amorphous InGaZnO4 (a-InGaZnO4), O atom (of a hydroxyl; neighbours Zn at 2.07 Å (which has 5 O), In at 2.30 Å (5 O); H at 0.971 Å; 0.97 Å from the defect) at interstitial H (charge -1; as a hydroxyl; nearest metals Zn at 2.4 Å, Ga at 2.4 Å, Zn at 2.5 Å, In at 2.7 Å and In at 2.8 Å) | r2SCAN ΔSCF (remark: a learned potential made the glass; metals trap two of the electrons, and in HSE06 such forms are almost never as stable as charge +1; without the cell's charged background, about 0.2 eV higher per unit of positive charge) | core-level O 1s binding-energy shift (relative to its element's mean in the defect-free film): 0.60 eV
AlN(10-10) with 1 ML of OH on Al and 1 ML of H on N (1 ML = one per top-layer atom of that element), surface O atom (bonded to H and Al, and to Hf of the adsorbate; donating an H bond to O; level with the adsorbate-free surface's top heavy atom) beside the adsorbed product of the step O-H* + HfCl4 → O-HfCl3* + HCl, coverage 1.08 per nm² | HSE06 ΔSCF on r2SCAN+rVV10 geometries (remark: its lab check passed, but had no case like this; the surface is metastable, as it has a lower form; the product may have lower forms) | core-level O 1s binding energy (from the vacuum level of the adsorbate-free surface, calibrated to one measured line): 537.12 eV
3-atom Co cluster on CH3-terminated Si(111), with one CH3 per top-layer Si atom, lowest form found, unreacted with the surface | r2SCAN+rVV10 (remark: this method missed its lab check; may include a change of the surface itself; an atom lies within the surface; the flat form isn't level) | binding energy per atom against free atoms (positive if bound): 3.25 eV
amorphous Ta2O5 film surface with an areal OH density of 4.7/nm², reaction Ru(acac)2(CO)2 → Ru(acac)(CO)2* + acac* (Ru(acac)2(CO)2 = bis(acetylacetonato)dicarbonylruthenium), 1.27 nm² cell, gas at 10 Pa | transition-state theory on optB88-vdW//r2SCAN+rVV10 (remark: r2SCAN+rVV10 missed its lab check on sticking probabilities; crowded by its periodic images; from a constrained structure, not a true saddle; one patch of a glass that a learned potential made; the slab has a lower form; with estimated vibrations) | log10 of the rate constant of the reaction from the adsorbed state in s⁻¹ (250 °C): -6.1
aqueous-phase scission of the germanium–oxygen bond in GeCl3-OGeH3 (a molecular model for GeO2) by H2O2 (whose oxygen–oxygen bond stays intact), 3 further explicit waters, etchant at 1 mol/L, associative path | B3LYP-D4/C-PCM (remark: this method missed its lab check) | Gibbs energy rise at 25 °C (between the two points that set ωB97M-V's barrier): 63.7 kJ/mol
an interstitial O2 molecule in amorphous In-Ga-Zn oxide (In:Ga:Zn = 1:1:4), at a site beside a void where it rests at charge 0 as a triplet O2 molecule, with O bonded to Zn at 2.44 Å, and O bonded to no metal, Fermi level at the conduction band minimum, against O2 gas | HSE06 (remark: a learned potential made the glass; not checked against measurements, and a related check on crystals missed; without dispersion; one site in one model) | formation energy (charge 0): 1.10 eV | formation energy (charge -1): 0.04 eV | formation energy (charge -2): -0.29 eV
TiB2 in P6/mmm, No. 191, Ag diffusing by the vacancy mechanism, on Ti's site, paired with a vacancy of Ti | PBEsol on r2SCAN geometries (remark: not checked against measurements; may not be converged with the cell's size) | solute-vacancy binding energy (positive if they attract): 0.16 eV
gas-phase reaction TeMe(NCO) → TeMe + NCO | r2SCAN-D4//PBE0-D3(BJ) (remark: not checked against measurements; spin-orbit coupling is treated only roughly) | bond dissociation enthalpy at 298 K: 240.7 kJ/mol
amorphous InGaZnO_x (In/Ga/Zn molar ratio 5/1/6), O atom (bonded to 2 In and 1 Zn; 2.51 Å from the defect) at an O vacancy (charge +2; the missing O was bonded to 3 In; nearest metals In at 2.3 Å, In at 2.5 Å, In at 3.0 Å, In at 3.2 Å and In at 3.3 Å) | r2SCAN (remark: not checked against measurements; a learned potential made the glass; includes a lasting rearrangement of the glass; without the cell's charged background, about 0.2 eV higher per unit of positive charge; with the core hole its sign may differ) | initial-state O 1s binding-energy shift (relative to its element's mean in the defect-free film): -0.04 eV | initial-state O 1s binding-energy shift (relative to the same atom without the defect): 0.43 eV
gaseous PCl2(NEt2), name: dichloro(diethylamino)phosphine | ωB97X-D3(BJ) | zero-point energy: 3.942 eV
a (101) superlattice of rutile TiO2 and ZrO2, 2 and 1 cation planes in turn, stress-free, space group P21/c, the ideal rutile cell's axes | PBEsol on r2SCAN+rVV10 geometries (remark: not checked against measurements; the rutile cell can't hold a distortion that may lower it) | mean Born effective charge of Ti along a: 5.88 e | mean Born effective charge of Ti along b: 6.23 e | mean Born effective charge of Ti along c: 6.77 e | mean Born effective charge of Zr along a: 5.59 e | mean Born effective charge of Zr along b: 5.63 e | mean Born effective charge of Zr along c: 7.52 e
C54-TiSi2, diffusion of the In_Ti-V_Ti complex, path: the lowest for long-range travel along one line | RPBE (remark: a rival form or path lies close; not checked against measurements) | migration volume (positive if pressure raises the barrier): 9.9 Å³ | slope of the migration barrier with tensile biaxial strain in the (001) plane: -148 meV/% | slope of the migration barrier with tensile strain under uniaxial stress along [100]: -62 meV/%
Al(CH3)2 + CH3Cl abstraction channel of the gas-phase Al(CH3)2Cl + CH3 reaction | ωB97X-D3(BJ) | Al-Cl distance (reacting bond in the first reactant): 2.11 Å | Al-Cl Mayer bond order (reacting bond in the first reactant): 1.14 | Hirshfeld charge on the Al in the first reactant: 0.58 e
NH2⁻ formation from gaseous Y(NH2)2 by electron-induced ion-pair dissociation, leaving Y(NH2)⁺ | B2GP-PLYP-D3(BJ)//ωB97X-D3(BJ) (remark: not checked against measurements) | thermochemical threshold energy at 0 K: 9.01 eV
solid Fe(tmeda)(hfac)2, molecular crystal, space group P21/c, 4 formula units per primitive cell | r2SCAN-D4//rev-vdW-DF2 (remark: the same calculation in rev-vdW-DF2 missed its lab check on differences between like compounds) | static sublimation energy (no vibrations): 124.4 kJ/mol | sublimation enthalpy at 298 K (estimated as the static energy minus 2RT): 119.5 kJ/mol | D4 dispersion part of the static sublimation energy: 75.0 kJ/mol
wurtzite-phase ZnO with an uncompensated oxygen vacancy concentration of 6.25% of O sites, stress-free, Zn48O45 cell, single domain | PBEsol (remark: not checked against measurements) | piezoelectric constant e33: 1.11 C/m² | piezoelectric constant e31: -0.52 C/m² | piezoelectric constant e15: -0.39 C/m² | piezoelectric constant e31,f of a clamped film: -1.04 C/m²